| compound | space group | theory | remark | result |
|---|---|---|---|---|
| epsilon-indium sulfide | - | DFT-PBEsol | - | elastic Debye temperature 268.7 K |
| TlSbTe2 (thallium antimony telluride) | R-3m, #166 | DFT-PBEsol | without LO-TO splitting | highest zone-center phonon frequency 134 cm⁻¹ |